crystal; symmetry; case; theory; remark; work function [eV]
NiIn2; Fddd; (010) surface, 4.7 Å film; DFT (PBEsol); doubtful: the k-mesh, or the interpolation on it, may be too coarse; 4.2
Cu2Al; -; (10-10) film, about 11 Å thick ({211} on the underlying cubic axes), with Ag for the outermost Al; r2SCAN meta-GGA; -; 4.3